formula; symmetry; case; method; remark; result
AuAg8; I4/mmm; +0.5% biaxial strain in the (001) plane; EAM (force field); -; "strain energy per atom 0.207 meV/atom; direction-averaged in-plane stress σ_ip (positive for tension) 0.378 GPa"
Ga2B2P3Sb; R3m; +4.5% biaxial strain in the (0001) plane, other dimensions held; DFT (PBEsol); -; "strain energy per atom 48.19 meV/atom; direction-averaged in-plane stress σ_ip (positive for tension) 8.989 GPa"
ordered Mg0.5Cd0.5Sn2O3; Pm; +1% equibiaxial strain in (001); r2SCAN+D3(BJ); -; "strain energy per atom 0.417 meV/atom; direction-averaged in-plane stress σ_ip (positive for tension) 0.526 GPa"
NaSbO3; Cmcm; +2% strain along the [010] axis, no transverse cell relaxation; DFT (PBEsol); -; "strain energy per atom 3.955 meV/atom; σ_uniaxial (tensile > 0) 5.666 GPa"
antiperovskite Ca3SnO; -; uniaxial [111] strain of -0.75%; MACE-MPA-0 (machine-learned potential); -; "strain energy per atom 0.510 meV/atom; σ_uniaxial (tensile > 0) -0.938 GPa"
cesium mercury gallium fluoride CsHgGaF6; P312; +3% shear deformation between [11-20] and [1-100]; DFT (r2SCAN); -; "strain energy per atom 0.358 meV/atom; shear stress 0.189 GPa"
PbSnSeTe; P4mm; +3% strain along the [001] axis, no transverse cell relaxation; PET-MAD-S 1.6 (machine-learned potential); -; "strain energy per atom 5.136 meV/atom; σ_uniaxial (tensile > 0) 1.543 GPa"
LaHgSbS; R-3m; -2.4% equibiaxial strain in (0001); DFT (PBEsol); -; "strain energy per atom 12.99 meV/atom; direction-averaged in-plane stress σ_ip (positive for tension) -3.112 GPa"
Sr2IrRhZn4 intermetallic; Amm2; +3.38% shear deformation between [001] and [100]; PET-MAD-S 1.6 (machine-learned potential); -; "strain energy per atom 1.537 meV/atom; shear stress 0.662 GPa"
CdI2-type NiO2; -; uniaxial [1-100] strain of -0.8%; r2SCAN+rVV10; -; "strain energy per atom 0.737 meV/atom; σ_uniaxial (tensile > 0) -2.893 GPa"
Sn5S7; P-3m1; -0.8% biaxial strain in the (0001) plane; r2SCAN+rVV10; doubtful; strain energy per atom 0.968 meV/atom
ordered Zn0.2Cd0.2Hg0.6S0.4Te0.6; Pm; +1% equibiaxial strain in (001); Stillinger-Weber (force field); -; "strain energy per atom 1.425 meV/atom; direction-averaged in-plane stress σ_ip (positive for tension) 0.795 GPa"
barium lanthanum palladium phosphide BaLaPd2P2; P-3m1; -3.6% equibiaxial strain in (0001); SevenNet-l3i5 (machine-learned potential); -; "strain energy per atom 29.64 meV/atom; direction-averaged in-plane stress σ_ip (positive for tension) -6.007 GPa"
manganese gallium germanide MnGaGe; P4/nmm; +1.2% equibiaxial strain in (001); WC; -; "strain energy per atom 3.543 meV/atom; direction-averaged in-plane stress σ_ip (positive for tension) 3.011 GPa"
ordered W0.5Mo0.5O3; -; two-dimensional (2D) nanosheet, in-plane ε_xx = ε_yy = +2%; DFT (r2SCAN); -; "strain energy per atom 8.139 meV/atom; average in-plane stress (tensile positive) 3.706 N/m"
cerium cobalt boride CeCo3B2; P6/mmm; +3% equibiaxial strain in (0001); DFT (r2SCAN); -; "strain energy per atom 17.61 meV/atom; direction-averaged in-plane stress σ_ip (positive for tension) 8.330 GPa"